DFT results

r2SCAN+rVV10 gives the reaction MeOH → OMe* + H* (dissociative adsorption) on bare wurtzite ZnO(10-10) (1.34 nm² cell) a q_Bader of the reacting Zn atom at the TS of 1.31 e and a q_Bader of the reacting H atom at the TS of 0.62 e.